Calculated properties

formula, space group, functional, remark, result, expt.
indium metaphosphate, Cc, DFT (r2SCAN), -, E_above_hull 0.0 meV per atom; cohesive energy (E_coh) 5.20 eV per atom; density 3.37 g/cm³, "density = 3.41 g/cm³ (monoclinic, experimental density)"
BaSrSiS₄, P2₁/m, r2SCAN+rVV10, -, E_above_hull 0.0 meV per atom; cohesive energy (E_coh) 4.93 eV per atom; density 3.55 g/cm³, -
InB₅O₈(OH)₂, C2, DFT (r2SCAN), -, E_above_hull 0.0 meV per atom; cohesive energy (E_coh) 5.93 eV per atom; density 3.83 g/cm³, -
olivine-type NaTmGeO₄, -, DFT (r2SCAN), 4f levels left out, E_above_hull 0.0 meV per atom; density 5.83 g/cm³, -
Na₂Cu(NO₃)₄, P2₁/c, DFT (r2SCAN), -, E_above_hull 0.0 meV per atom; cohesive energy (E_coh) 3.83 eV per atom; density 2.47 g/cm³, -
AsSe₂, C2, r2SCAN+rVV10, -, E_above_hull 15 meV per atom; cohesive energy (E_coh) 2.92 eV per atom; density 4.87 g/cm³, -
TlAlSe2, I4/mcm, r2SCAN+rVV10, -, E_above_hull 0.0 meV per atom; cohesive energy (E_coh) 3.75 eV per atom; density 6.25 g/cm³; formation energy E_f calculated with spin–orbit coupling (SOC) -0.840 eV per atom, -
calcium ferrite-type CaAl₂O₄, Pnma, DFT (r2SCAN), -, E_above_hull 32 meV per atom; cohesive energy (E_coh) 6.24 eV per atom; density 3.99 g/cm³, "CaAl2O4 (phase not stated): density = 2.981 g/cm³ (298 K, monoclinic)"